{"compound": "ZnTe (space group F-43m) doped with As to 1.1×10²¹ cm⁻³ (6.25% substitution of Te)", "system": "ordered doping with neutral centers, lattice parameters constrained to undoped r2SCAN+rVV10 values, excluding spin-orbit coupling", "method": "TASK on r2SCAN geometries", "remark": "not checked against measurements", "M_rms·V_cell for dopant scattering of holes (q = 0.73 Å⁻¹, states 0.23 eV from Ev) [eV Å³]": 75}
{"compound": "amorphous indium zinc oxide with an atomic In:Zn ratio of 1:2", "system": "In atom (bonded to 5 O; 3.94 Å from the defect) at an O vacancy holding one H (charge -1; as H on metal; the missing O was bonded to 3 Zn; nearest metals Zn at 1.7 Å, Zn at 1.7 Å, Zn at 2.8 Å, Zn at 3.1 Å and In at 3.1 Å)", "method": "HSE06 on r2SCAN geometries", "remark": "such values missed their lab check, which had only other elements; a learned potential made the glass; it may ionize in a larger cell; metals trap two of the electrons, and in HSE06 such forms are almost never as stable as charge +1; includes a lasting rearrangement of the glass", "¹¹⁵In quadrupole coupling C_Q (eQV_zz/h) [MHz]": 341}
{"compound": "HfSiO4", "space_group": "I41/amd", "system": "La on Hf's site next to Y on Hf's site, charge 0, spin 1, about C1 symmetry", "method": "r2SCAN on HSE06 geometries", "remark": "the defect's images may have set the spin's place", "N↑ − N↓ summed over all Hf atoms [electrons]": -0.03, "N↑ − N↓ summed over all La atoms [electrons]": 0.02, "N↑ − N↓ summed over all O atoms [electrons]": 2.04, "N↑ − N↓ summed over all Si atoms [electrons]": -0.03, "N↑ − N↓ summed over all Y atoms [electrons]": 0.00}
{"compound": "hydroxylated wurtzite ZnO(0001) with a bridging OH density of 5.6 × 10¹⁴ cm⁻²", "system": "N atom (in C2H7GaNO; bonded to 2 C and Ga, and to Zn of the surface) of the adsorbed product of the step O-Ga(NMe2)2* + H2O → O-Ga(NMe2)(OH)* + HNMe2 (earlier: Ga(NMe2)3 monomer binds at O-H and loses NMe2 as HNMe2), surface coverage 0.92 nm⁻²", "method": "PBEsol ΔSCF on r2SCAN+rVV10 geometries", "remark": "not checked against measurements; the slab has an unscreened polarization field; the product may have lower forms", "core-level N 1s binding-energy shift (relative to N bonded to 2 C and Ga in gaseous Ga(NMe2)3) [eV]": -1.78}